r2SCAN run on Bi3B6O14 in P1 finished: Pugh's ductility index (B/G) = 1.43, longitudinal sound velocity = 4.73 km s⁻¹, S-wave velocity VS = 2.85 km s⁻¹, average sound velocity = 3.15 km s⁻¹, T_Debye = 426 K, κ_min = 1.2 W m-1 K-1
r2SCAN run on YMg2Cu4 in I4/mmm (remark: metallic, and in good metals electrons carry most of the heat) finished: Pugh's ductility index (B/G) = 3.05, longitudinal sound velocity = 4.57 km s⁻¹, S-wave velocity VS = 2.18 km s⁻¹, average sound velocity = 2.45 km s⁻¹, T_Debye = 288 K, κ_min = 0.77 W m-1 K-1
r2SCAN run on Sr4CaTa3O12 in Im-3m (remark: metallic, and in good metals electrons carry most of the heat) finished: Pugh's ductility index (B/G) = 1.94, longitudinal sound velocity = 6.33 km s⁻¹, S-wave velocity VS = 3.50 km s⁻¹, average sound velocity = 3.90 km s⁻¹, T_Debye = 485 K, κ_min = 1.3 W m-1 K-1
r2SCAN+rVV10 run on Ti2IrS6 in C2/m (remark: metallic, and in good metals electrons carry most of the heat) finished: Pugh's ductility index (B/G) = 1.89, longitudinal sound velocity = 3.96 km s⁻¹, S-wave velocity VS = 2.21 km s⁻¹, average sound velocity = 2.46 km s⁻¹, T_Debye = 274 K, κ_min = 0.65 W m-1 K-1
r2SCAN run on CaRh2P2 in P3_221 finished: Pugh's ductility index (B/G) = 2.46, longitudinal sound velocity = 5.89 km s⁻¹, S-wave velocity VS = 3.02 km s⁻¹, average sound velocity = 3.38 km s⁻¹, T_Debye = 387 K, κ_min = 0.98 W m-1 K-1
r2SCAN run on YMn4Ga4Al4 in I4/mmm (remark: metallic, and in good metals electrons carry most of the heat) finished: Pugh's ductility index (B/G) = 1.17, longitudinal sound velocity = 5.53 km s⁻¹, S-wave velocity VS = 3.49 km s⁻¹, average sound velocity = 3.84 km s⁻¹, T_Debye = 458 K, κ_min = 1.1 W m-1 K-1
r2SCAN run on Y2NiZn3 in Pmm2 (remark: metallic, and in good metals electrons carry most of the heat) finished: Pugh's ductility index (B/G) = 2.80, longitudinal sound velocity = 4.31 km s⁻¹, S-wave velocity VS = 2.12 km s⁻¹, average sound velocity = 2.38 km s⁻¹, T_Debye = 265 K, κ_min = 0.66 W m-1 K-1
r2SCAN run on Pr2Zn3Ge6 in Cmcm (remark: metallic, and in good metals electrons carry most of the heat) finished: Pugh's ductility index (B/G) = 1.54, longitudinal sound velocity = 4.66 km s⁻¹, S-wave velocity VS = 2.75 km s⁻¹, average sound velocity = 3.04 km s⁻¹, T_Debye = 334 K, κ_min = 0.77 W m-1 K-1